DFT results

Compound; Case; Functional; Remark; Result
Sc+W co-substituted HfO₂ with the tetragonal P42/nmc structure (cation-site fractions: 12.5% Sc, 6.25% W); stress-free, one quasi-random Hf26Sc4W2O64 cell; r2SCAN+rVV10; the tetragonal cell is distorted, and is tetragonal only on average; "effective coordination number of Sc 6.8; mean bond length of scandium atoms 2.179 Å; effective coordination number of Hf 6.7; mean bond length of hafnium atoms 2.134 Å; effective coordination number of W 5.1; mean bond length of tungsten atoms 1.875 Å"
polar orthorhombic (Pca21) ZrO₂ with Sc on 3.12% of the cation sites and H on 1.56% of the anion sites; stress-free, one quasi-random Zr31ScO63H cell; r2SCAN+rVV10; -; "effective coordination number of Sc 6.9; mean bond length of scandium atoms 2.153 Å; effective coordination number of Zr 6.8; mean bond length of zirconium atoms 2.145 Å; effective coordination number of O 3.4; mean bond length of oxygen atoms 2.144 Å"